Simulation summary

Crystal	Case	Method	Remark	Result
uncovered Co(0001) surface	reaction MoCl4* → MoCl3* + Cl* (further dissociation; following MoCl5 → MoCl4* + Cl*; the grafted Mo is bonded to seven Co of the surface), 0.84 nm² simulation cell	transition-state theory on r2SCAN+rVV10	not checked against measurements	decadic logarithm of the kinetic constant for passing over the barrier, k in s⁻¹, at 100 °C 9.6; decadic logarithm of the kinetic constant for passing over the barrier, k in s⁻¹, at 200 °C 10.3; decadic logarithm of the kinetic constant for passing over the barrier, k in s⁻¹, at 300 °C 10.8; decadic logarithm of the kinetic constant for passing over the barrier, k in s⁻¹, at 400 °C 11.1
clean GaAs(110) surface	reaction N (adatom) + As (top layer) → N (top layer) + As (adatom) (an adatom's exchange into the top layer), 1.35 nm² simulation cell	transition-state theory on rev-vdW-DF2//r2SCAN+rVV10	not checked against measurements	base-10 logarithm of the rate constant (s⁻¹) at 400 °C, with an intermediate as the initial state 4.2; base-10 logarithm of the rate constant (s⁻¹) at 550 °C, with an intermediate as the initial state 5.7; base-10 logarithm of the rate constant (s⁻¹) at 700 °C, with an intermediate as the initial state 6.8
hydroxylated monoclinic-phase HfO2 (-111), OH site density 2.3 per nm² terminal plus 2.3 per nm² bridging	reaction O-H* + (O)2Hf(C5H5)(NMe2)* → (O)3Hf(C5H5)* + HNMe2 (later ligand exchange; following O-H* + HfCp(NMe2)3 → O-Hf(C5H5)(NMe2)2* + HNMe2 and then O-H* + O-Hf(C5H5)(NMe2)2* → (O)2Hf(C5H5)(NMe2)* + HNMe2; the grafted Hf is bonded to three O of the surface), 1.31 nm² simulation cell	transition-state theory on HSE06-D3(BJ)//r2SCAN+rVV10	r2SCAN+rVV10 missed its lab check on barriers; the products lie above the transition state	decadic logarithm of the kinetic constant for passing over the barrier, k in s⁻¹, at 100 °C -4.8; decadic logarithm of the kinetic constant for passing over the barrier, k in s⁻¹, at 200 °C -1.0; decadic logarithm of the kinetic constant for passing over the barrier, k in s⁻¹, at 300 °C 1.5; decadic logarithm of the kinetic constant for passing over the barrier, k in s⁻¹, at 400 °C 3.2
clean Ge(3 ML)/Si(001)-(2×1)	reaction Ge2H6(g) → GeH3* + GeH3* (dissociative adsorption; the two halves go to facing atoms of two dimer rows) at whichever two nearby dimer atoms give the lowest path (bare Ge and bare Ge), 2.36 nm² simulation cell	transition-state theory on r2SCAN+rVV10	this method missed its lab check on barriers	base-10 logarithm of the rate constant (s⁻¹) at 800 °C, with the adsorbed state as the initial state 8.9; base-10 logarithm of the rate constant (s⁻¹) at 1000 °C, with the adsorbed state as the initial state 9.4
clean Si(111)-2x2, adatom model	reaction BH3(g) → BH2* + H* (dissociative adsorption; BH2 goes to the Si rest atom and H to the Si adatom) at an adatom and the nearest rest atom (bare Si and bare Si), 1.54 nm² simulation cell	transition-state theory on r2SCAN+rVV10	this method missed its lab check on barriers	base-10 logarithm of the rate constant (s⁻¹) at 400 °C, with the adsorbed state as the initial state 7.4; base-10 logarithm of the rate constant (s⁻¹) at 600 °C, with the adsorbed state as the initial state 8.5; base-10 logarithm of the rate constant (s⁻¹) at 800 °C, with the adsorbed state as the initial state 9.2; base-10 logarithm of the rate constant (s⁻¹) at 1000 °C, with the adsorbed state as the initial state 9.7
clean TiN(100)	reaction HfCl3* → HfCl2* + Cl* (further dissociation; following HfCl4 → HfCl3* + Cl*; the grafted Hf is bonded to one N of the surface), 1.16 nm² simulation cell	transition-state theory on rev-vdW-DF2//r2SCAN+rVV10	not checked against measurements; a lower path may exist; its electronic state is in doubt	decadic logarithm of the kinetic constant for passing over the barrier, k in s⁻¹, at 100 °C -2.5; decadic logarithm of the kinetic constant for passing over the barrier, k in s⁻¹, at 200 °C 0.6; decadic logarithm of the kinetic constant for passing over the barrier, k in s⁻¹, at 300 °C 2.7; decadic logarithm of the kinetic constant for passing over the barrier, k in s⁻¹, at 400 °C 4.1
amorphous InGaZnO4 with 6.9 OH/nm²	reaction O-SiH2(NHtBu)* + H2O → O-SiH2(OH)* + tBuNH2 (co-reactant's ligand exchange; following O-H* + SiH2(NHtBu)2 → O-SiH2(NHtBu)* + tBuNH2; the grafted Si is bonded to one O of the surface), 1.16 nm² simulation cell	transition-state theory on ωB97M-V//r2SCAN+rVV10	r2SCAN+rVV10 missed its lab check on barriers; one patch of a glass that a learned potential made	base-10 logarithm of the rate constant (s⁻¹) at 300 °C, with the adsorbed state as the initial state 7.7; base-10 logarithm of the rate constant (s⁻¹) at 400 °C, with the adsorbed state as the initial state 8.4
fluorinated bixbyite In2O3(111) with 3.4 F/nm²	ligand transfer F* + Sn(acac)2 → acac* + SnF(acac), which hands acac to a top In atom (originally bonded to 3 O and 3 F), in-plane supercell area: 1.78 nm2	transition-state theory on r2SCAN+rVV10	this method missed its lab check on barriers; a higher saddle may lie on the way; a lower path may exist; the barrier may be largely the molecule's release from another site; the products lie above the transition state	base-10 logarithm of the forward rate constant in s⁻¹ at 150 °C, with the adsorbed state as the initial state 2.0; base-10 logarithm of the forward rate constant in s⁻¹ at 250 °C, with the adsorbed state as the initial state 4.1; base-10 logarithm of the forward rate constant in s⁻¹ at 350 °C, with the adsorbed state as the initial state 5.5
OH-terminated α-cristobalite SiO2(101), 4.9 single SiOH/nm²	reaction Hf-O-H* + Hf(NMe2)4 → Hf-O-Hf(NMe2)3* + HNMe2 (next cycle's ligand exchange; following O-H* + HfCl4 → O-HfCl3* + HCl and then O-HfCl3* + H2O → O-HfCl2(OH)* + HCl and then O-HfCl2(OH)* + H2O → O-HfCl(OH)2* + HCl and then O-HfCl(OH)2* + H2O → O-Hf(OH)3* + HCl; the grafted Hf is bonded to one O and one OH of the surface), 1.63 nm² simulation cell	transition-state theory on r2SCAN+rVV10	this method missed its lab check on barriers; a lower path may exist; other bonds change too; the products lie above the transition state	base-10 logarithm of the rate constant (s⁻¹) at 100 °C, with the adsorbed state as the initial state 11.5; base-10 logarithm of the rate constant (s⁻¹) at 200 °C, with the adsorbed state as the initial state 11.9
clean Si0.75Ge0.25(001) surface with (2×1) periodicity	reaction PH3(g) → PH2* + H* (dissociative adsorption) at the two atoms of one dimer (bare Si and bare Si), 2.41 nm² simulation cell	transition-state theory on RPBE//r2SCAN+rVV10	r2SCAN+rVV10 missed its lab check on barriers; one random arrangement of the alloy	base-10 logarithm of the rate constant (s⁻¹) at 800 °C, with the adsorbed state as the initial state 9.2; base-10 logarithm of the rate constant (s⁻¹) at 1000 °C, with the adsorbed state as the initial state 9.7
H-terminated Ge(110) (one H per surface Ge atom)	etch step (*Ge)(*GeH)2GeH + HF(g) + NH3(g) → (*Ge)(*GeH)2GeF + H2(g) + NH3(g) (HF replacing H, with NH3 as the proton's relay), lateral cell size: 1.36 nm²	transition-state theory on r2SCAN+rVV10	this method missed its lab check on barriers	log10 of the forward rate constant (s⁻¹) at 25 °C, starting from the adsorbed reactant -9.4; log10 of the forward rate constant (s⁻¹) at 250 °C, starting from the adsorbed reactant -0.4; log10 of the forward rate constant (s⁻¹) at 600 °C, starting from the adsorbed reactant 4.4
α-Al2O3(0001), hydroxylated, 15.3 bridging OH groups/nm²	reaction O-H* + AlBr3 → O-AlBr2* + HBr (first ligand exchange), 1.37 nm² simulation cell	transition-state theory on RPBE//r2SCAN+rVV10	r2SCAN+rVV10 missed its lab check on barriers; the products lie above the transition state	base-10 logarithm of the rate constant (s⁻¹) at 100 °C, with the adsorbed state as the initial state 0.3; base-10 logarithm of the rate constant (s⁻¹) at 200 °C, with the adsorbed state as the initial state 3.0; base-10 logarithm of the rate constant (s⁻¹) at 300 °C, with the adsorbed state as the initial state 4.8; base-10 logarithm of the rate constant (s⁻¹) at 400 °C, with the adsorbed state as the initial state 6.0
otherwise clean Si(001)-2×1 with one Sb atom replacing the atom at the nearest equivalent top site not bonded to the site	reaction H* + H* → H2(g) (recombinative desorption) at neighbouring atoms of two dimers in one row (Si-H and Si-H), 2.36 nm² simulation cell	transition-state theory on rev-vdW-DF2//r2SCAN+rVV10	r2SCAN+rVV10 missed its lab check on barriers; a bare dimer is flat rather than buckled in some state	decadic logarithm of the kinetic constant for passing over the barrier, k in s⁻¹, at 400 °C -0.9; decadic logarithm of the kinetic constant for passing over the barrier, k in s⁻¹, at 600 °C 2.6; decadic logarithm of the kinetic constant for passing over the barrier, k in s⁻¹, at 800 °C 4.7; decadic logarithm of the kinetic constant for passing over the barrier, k in s⁻¹, at 1000 °C 6.2
amorphous-phase AlF3	ligand transfer F* + AlCl(CH3)2 → Cl* + AlF(CH3)2, which hands Cl to a top Al atom (originally bonded to 5 F), in-plane supercell area: 1.39 nm2	transition-state theory on HSE06-D3(BJ)//r2SCAN+rVV10	r2SCAN+rVV10 missed its lab check on barriers; a higher saddle may lie on the way; a lower path may exist; one site of one small amorphous model; the barrier may be largely the molecule's release from another site; the products lie above the transition state	base-10 logarithm of the forward rate constant in s⁻¹ at 150 °C, with the adsorbed state as the initial state 0.4; base-10 logarithm of the forward rate constant in s⁻¹ at 250 °C, with the adsorbed state as the initial state 2.7; base-10 logarithm of the forward rate constant in s⁻¹ at 350 °C, with the adsorbed state as the initial state 4.4
otherwise clean (11-20)-oriented GaN surface	reaction CH3* → CH2* + H* (decomposition of an adsorbed fragment; the group's H moves to a surface N atom that is three or more bonds from its site, and its C atom bonds to a surface Ga atom that is two bonds from its site) at two bonded surface atoms (Ga-CH3 and N-H), 1.14 nm² simulation cell	transition-state theory on rev-vdW-DF2//r2SCAN+rVV10	r2SCAN+rVV10 missed its lab check on barriers; a structure isn't fully relaxed	decadic logarithm of the kinetic constant for passing over the barrier, k in s⁻¹, at 700 °C 2.4; decadic logarithm of the kinetic constant for passing over the barrier, k in s⁻¹, at 900 °C 4.2; decadic logarithm of the kinetic constant for passing over the barrier, k in s⁻¹, at 1100 °C 5.5
clean Si(001)-(2×1) surface with Sb as the topmost atomic layer	reaction Ge (adatom) + Sb (top layer) → Ge (top layer) + Sb (adatom) (an adatom's exchange into the top layer), 2.36 nm² simulation cell	transition-state theory on r2SCAN+rVV10	not checked against measurements	decadic logarithm of the kinetic constant for passing over the barrier, k in s⁻¹, at 400 °C 6.2; decadic logarithm of the kinetic constant for passing over the barrier, k in s⁻¹, at 600 °C 7.6; decadic logarithm of the kinetic constant for passing over the barrier, k in s⁻¹, at 800 °C 8.5; decadic logarithm of the kinetic constant for passing over the barrier, k in s⁻¹, at 1000 °C 9.2
clean Ge(001)-2×1	reaction GeH4(g) → GeH3* + H* (dissociative adsorption; GeH3 goes to the P atom and H to the Ge atom) at the two atoms of one dimer (bare Ge and bare P), 2.56 nm² cell	transition-state theory on HSE06-D3(BJ)//r2SCAN+rVV10	r2SCAN+rVV10 missed its lab check on barriers	base-10 logarithm of the rate constant (s⁻¹) at 300 °C, with the adsorbed state as the initial state 7.8; base-10 logarithm of the rate constant (s⁻¹) at 400 °C, with the adsorbed state as the initial state 8.4; base-10 logarithm of the rate constant (s⁻¹) at 500 °C, with the adsorbed state as the initial state 8.9
clean InP(110)	reaction HfCl4 → HfCl3* + Cl* (dissociative adsorption), 1.47 nm² simulation cell	transition-state theory on r2SCAN+rVV10	this method missed its lab check on barriers	base-10 logarithm of the rate constant (s⁻¹) at 100 °C, with the adsorbed state as the initial state 6.0; base-10 logarithm of the rate constant (s⁻¹) at 200 °C, with the adsorbed state as the initial state 7.4; base-10 logarithm of the rate constant (s⁻¹) at 300 °C, with the adsorbed state as the initial state 8.3; base-10 logarithm of the rate constant (s⁻¹) at 400 °C, with the adsorbed state as the initial state 9.0
AlN(10-10) passivated with NH2 on Al and H on N, one on each top-layer atom	reaction N-H* + Hf(NEtMe)4 → N-Hf(NEtMe)3* + HNEtMe (first ligand exchange), 0.93 nm² simulation cell	transition-state theory on r2SCAN+rVV10	this method missed its lab check on barriers; crowded by its periodic images	base-10 logarithm of the rate constant (s⁻¹) at 100 °C, with the adsorbed state as the initial state 3.8; base-10 logarithm of the rate constant (s⁻¹) at 200 °C, with the adsorbed state as the initial state 5.7; base-10 logarithm of the rate constant (s⁻¹) at 300 °C, with the adsorbed state as the initial state 7.0; base-10 logarithm of the rate constant (s⁻¹) at 400 °C, with the adsorbed state as the initial state 7.8
otherwise clean (10-10)-oriented In0.25Ga0.75N surface	reaction CH3* + H* → CH4(g) (recombinative desorption) at two bonded surface atoms (Ga-CH3 and N-H), 1.39 nm² simulation cell	transition-state theory on rev-vdW-DF2//r2SCAN+rVV10	r2SCAN+rVV10 missed its lab check on barriers; one random arrangement of the alloy	decadic logarithm of the kinetic constant for passing over the barrier, k in s⁻¹, at 700 °C 1.7; decadic logarithm of the kinetic constant for passing over the barrier, k in s⁻¹, at 900 °C 3.6; decadic logarithm of the kinetic constant for passing over the barrier, k in s⁻¹, at 1100 °C 5.0
Si(001)-(2×1):Cl at an in-plane strain of −1.5%	reaction Sn (second layer) + Si (top layer) → Sn (top layer) + Si (second layer) (direct exchange between the top two layers; the two bonded atoms swap places directly, with no adatom or vacancy to help), 2.29 nm² simulation cell	transition-state theory on rev-vdW-DF2//r2SCAN+rVV10	not checked against measurements	decadic logarithm of the kinetic constant for passing over the barrier, k in s⁻¹, at 400 °C -3.6; decadic logarithm of the kinetic constant for passing over the barrier, k in s⁻¹, at 600 °C 0.5; decadic logarithm of the kinetic constant for passing over the barrier, k in s⁻¹, at 800 °C 3.1; decadic logarithm of the kinetic constant for passing over the barrier, k in s⁻¹, at 1000 °C 4.9
otherwise H-covered 4H-SiC(000-1) with bilayer steps	reaction PH3(g) → PH2* + H* (dissociative adsorption) at two neighbouring atoms of a step's edge (bare Si and bare Si), 2.62 nm² cell	transition-state theory on rev-vdW-DF2//r2SCAN+rVV10	r2SCAN+rVV10 missed its lab check on barriers; a barrierless path may exist; a spin crossing wasn't calculated	base-10 logarithm of the rate constant (s⁻¹) at 1100 °C, with the adsorbed state as the initial state 12.4; base-10 logarithm of the rate constant (s⁻¹) at 1350 °C, with the adsorbed state as the initial state 12.5; base-10 logarithm of the rate constant (s⁻¹) at 1600 °C, with the adsorbed state as the initial state 12.6